DFT results

| compound | space group | system | method | remark | result | observed |
|---|---|---|---|---|---|---|
| Sr-122 | I4/mmm | - | DFT-PBE | doubtful | length of lattice vector a 3.968 Å; length of lattice vector c 11.61 Å | a = 3.929, c = 12.317 Å (ThCr2Si2 type, single crystal, 250 K, single-crystal x-ray diffraction) |
| GaB$_5$As$_6$ | Cm | - | HSEsol | - | calculated energy band gap 1.12 eV | - |
| silica | - | (100) film, ~8 Å thick, outermost O replaced by Se | DFT-PBEsol | doubtful | workfunction 3.70 eV | - |
| Bi2Te3 | R-3m | - | PBE+D3 | doubtful: the gap is so narrow that the bands may be inverted | reciprocal of the direction-averaged inverse hole effective mass 0.078 m_e | hole mass 0.21 m_e (300 K) |
| Ti$_3$F$_6$Br$_5$Cl | C2 | - | r²SCAN+D3(BJ)-ATM | - | calculated energy band gap 0.86 eV | - |
| Co2GeSi | P21 | - | DFT (LDA) | doubtful: it includes the strain energy of another functional's geometry | formation energy per atom -0.41 eV/atom | - |
| zinc-blende cadmium selenide | F$\bar{4}$3m | (110)-oriented surface, film thickness 6.6 Å | DFT-PBE | - | electron affinity χ 4.21 eV | CdSe (hexagonal, P63mc): electron affinity 4.95 eV |
| ordered GaAs$_{0.8}$Sb$_{0.2}$ | Imm2 | (010)-oriented surface, film thickness 10.2 Å | PBE+D3 | - | electron affinity χ 4.21 eV | - |
| iron diantimonide | Pnnm | (010)-oriented surface, film thickness 12.9 Å | DFT (r2SCAN) | doubtful | workfunction 4.81 eV | - |
| ordered Si$_{0.5}$Sn$_{0.5}$ | R$\bar{3}$m | (11$\bar{2}$0)-oriented surface, 6.4-Å-thick slab passivated with hydrogen | DFT-PBE | - | electron affinity χ 3.61 eV | - |
| Zn$_4$TeSe$_2$S | P$\bar{4}$2m | $\mathrm{Se_{S}}^{0}$, 32 atoms/cell | DFT-PBEsol | - | average outward displacement of the defect's nearest neighbors 0.096 Å; maximum host-atom displacement Δr$_{max}$ 0.096 Å | - |
| ordered Hf$_{0.5}$Ti$_{0.5}$O$_2$ | P2/c | (001)-oriented surface, film thickness 7.7 Å | DFT-PBE | - | surface formation energy 1.06 J m⁻² | - |
| Fe$_4$Li$_4$PAs$_3$ | Amm2 | $\mathrm{Au_{Li}}$ (next to 5 As and 4 Fe), x_Au = 12.5% | DFT-PBE | - | electronic DOS in a window of about ±0.4 eV centered on the Fermi energy 0.617 states/eV per atom | - |
| FeLiN | P6$_3$mc | (11$\bar{2}$0)-oriented surface, film thickness 5.9 Å | DFT-PBEsol | doubtful | workfunction 3.26 eV | - |
| C15 Co$_2$Ti | Fd$\bar{3}$m | $\mathrm{V_{Ti}}^{0}$, 24 atoms/cell | DFT-PBEsol | - | electronic DOS in a window of about ±0.4 eV centered on the Fermi energy 1.404 states/eV per atom | - |
| W$_3$NbS$_5$Se$_3$ | Cm | - | DFT-PBE | doubtful | electronic DOS in a window of about ±0.4 eV centered on the Fermi energy 0.267 states/eV per atom | - |
| GaAl3N4 | Pmn21 | neutral Al-on-Ga antisite, 32-atom cell, from the pure elements | MACE-MPA-0 (machine-learned potential) | - | E$_f$ -1.86 eV | - |
| SnIn$_3$Ag$_4$ | Pmm2 | - | PET-OMat-S (machine-learned potential) | - | volume 22.0 Å^3/atom | - |
| CdZnS2 | P3m1 | (11-20) surface, 3.9 Å film | DFT-PBE | - | electron affinity χ 3.63 eV | - |
| ZrTi$_2$SSe$_5$ | P3m1 | $\mathrm{S_{Se}}^{0}$ (site 4 of 5), 36-atom simulation cell, with respect to the elemental phases | PET-OMat-S (machine-learned potential) | doubtful: it includes the strain energy of another functional's geometry | E$_f$ -0.30 eV | - |
| barium hydride | Pnma | (010)-oriented surface, film thickness 4.1 Å | PBE0 | - | calculated energy band gap 4.19 eV | - |
| LaB4C2 | P4/mmm | - | DFT-PBEsol | - | electronic DOS in a window of about ±0.4 eV centered on the Fermi energy 0.262 states/eV per atom | - |
| PdCoFe | I4mm | (100)-oriented surface, film thickness 5.6 Å | DFT-PBE | - | electronic DOS in a window of about ±0.2 eV centered on the Fermi energy 0.832 states/eV per atom; spin polarization near the Fermi level -57.41 %; max. atomic spin moment m$_s$ 2.981 μB | - |
| Al$_2$B$_2$N$_2$AsP | Pmm2 | - | mBJ | - | calculated energy band gap 0.37 eV | - |
| In$_5$B$_2$AlP$_8$ | Pm | - | PET-OMAD-S (machine-learned potential) | - | volume 20.8 Å^3/atom | - |
| WSeTe | P$\bar{6}$m2 | $\mathrm{Nb_{W}}$ (next to 6 Te), (0001)-oriented, in-plane biaxial strain of -0.5%, 1 of 8 sites doped | optB88-vdW | doubtful: it includes the strain energy of another functional's geometry | substitution energy -1.08 eV | - |
| Sn$_2$GeSi$_3$N$_8$ | Imm2 | $\mathrm{Al_{Si}}$ (4-fold site), 1 in every 6 substituted | DFT-PBE | - | length of lattice vector a 5.924 Å; b 5.975 Å; length of lattice vector c 8.366 Å; average distance from the dopant site to its 4 nearest neighbors 1.960 Å; per-atom volume change ΔV/V$_0$ 1.489 % | - |
| PdHfSi | Pnma | $\mathrm{Zr_{Hf}}$, x_Zr = 25% | DFT-PBEsol | - | length of lattice vector a 6.546 Å; b 3.848 Å; length of lattice vector c 7.536 Å; average distance from the dopant site to its 15 nearest neighbors 3.032 Å; per-atom volume change ΔV/V$_0$ 0.569 % | - |
| K2La2SiC3O12 | Pm | - | DFT-PBEsol | - | formation energy per atom -2.29 eV/atom | - |
| ordered Sn$_{0.5}$Si$_{0.5}$O$_2$ | Cmmm | (010)-oriented surface, film thickness 6.4 Å | DFT (LDA) | - | ionization potential 7.82 eV | - |
| AlGa$_2$Sb$_3$ | Imm2 | (010)-oriented surface, film thickness 13.0 Å | RPBE | - | ionization potential 4.37 eV | - |
| Mo$_3$W$_2$S$_3$Se$_7$ | Cm | sheet, 2-layer slab | rVV10 | doubtful | ionization potential 5.38 eV | - |